With ωB97M-V/SMD//B3LYP-D4, we obtain for the aqueous cleavage of the Hf-N bond of Hf(NH2)3-NHHf(NH2)3 (a cluster model of a nitrogen-rich nitride of Hf) by H2O2 (keeping its O-O bond) (extra explicit waters: 3, etchant: 1 M, path: new group binds to the metal first) (remark: this method missed its lab check; includes the metal's uptake of water; the metal may hold too few waters; forms with a further bridge, which can be much lower, were left out) an electronic energy change from the isolated reactants to transition state 2 (hydrogen transfer) of -519.8 kJ mol⁻¹.

Calculations on Al-O bond breaking by HCl(aq) in Al2O3 modeled as an Al(OH)F(H2O)-OAl(OH)2(H2O) cluster (pathway with the new ligand coordinating to the metal first, 3 additional explicit waters, preformed etchant complex at 1 mol/L) with ωB97M-V/SMD//B3LYP-D4 (remark: this method missed its lab check; includes the metal's uptake of water; the metal may hold too few waters; forms with a further bridge, which can be much lower, were left out) yield an electronic energy of the second saddle point (Al-O breaking) relative to the separated-reactant asymptote of -78.4 kJ mol⁻¹.

Calculations on the aqueous cleavage of the Zn-O bond of Zn(OH)(H2O)2-OSn(OH)3 (a cluster model of an oxide of In, Ga, Zn or Sn, such as IGZO or ITO) by oxalic acid (3 further explicit waters, etchant at 1 mol/L, a path on which the metal first binds the new group) with ωB97M-V/SMD//B3LYP-D4 (remark: this method missed its lab check; includes the metal's uptake of water; the metal may hold too few waters; forms with a further bridge, which can be much lower, were left out) yield a ΔE‡_elec (separated reactants → TS2, Zn–O bond formation) of -218.4 kJ mol⁻¹ and a relative electronic energy of intermediate 2 with the bond uncleaved and a new ligand other than water at the metal center (separated reactants = 0) of -235.5 kJ mol⁻¹.

With ωB97M-V/SMD//B3LYP-D4, we obtain for Ga–Sb oxidation by Br2(aq) in GaSb modeled as the Ga(OH)2(H2O)-SbH2 cluster (stepwise oxidative pathway, 1 M etchant, 3 added explicit waters) (remark: this method missed its lab check; no saddle was found, so a constrained structure stands in for it; includes the metal's uptake of water; the metal may hold too few waters) a ΔE‡_elec (separated reactants → TS2, Sb–Br bond formation) of -245.9 kJ mol⁻¹.